DFT results

In vacancy with one extra H atom near the interface between (001)-oriented bixbyite In$_{2}$O$_{3}$ and an amorphous Al$_{2}$O$_{3}$ overlayer, at a depth of 3.7 Å from interface 1 in bixbyite In$_{2}$O$_{3}$
functional: DFT-HSE06
remark: one site in one model
total spin magnetic moment (q = -2): 0.00 μB
nearest-neighbour distance of the H atom (H–O), q = -2: 0.973 Å
IAO atomic charge of H for the defect in charge state -2: 0.41 e